Within HSE06 ΔSCF on r²SCAN+rVV10 geometries, a Mg atom (in C5H5Mg; bonded to 5 C, and to 3 O of the surface) of the adsorbed product of the step O-H* + MgCp2 → O-Mg(C5H5)* + CpH on hydroxylated β-Ga2O3(010), with 5.8 terminal OH and 5.8 bridging OH per nm² (coverage 0.73 per nm²) (remark: not checked against measurements; the product may have lower forms) is found to have a core-level Mg 2p3/2 binding-energy shift (relative to Mg bonded to 10 C in gaseous MgCp2) of -1.28 eV. Within HSE06 ΔSCF on r²SCAN+rVV10 geometries, a Mg atom (in C5H5Mg; bonded to 5 C, and to 2 O of the surface) of the adsorbed product of the step O-H* + MgCp2 → O-Mg(C5H5)* + CpH on hydroxylated (111) surface of bixbyite-type In2O3 with a bridging OH coverage of 3.4 nm⁻² (adsorbed at an areal density of 0.56/nm²) (remark: not checked against measurements; the product may have lower forms) is found to have a core-level Mg 2p3/2 binding-energy shift (relative to Mg bonded to 10 C in gaseous MgCp2) of -1.98 eV.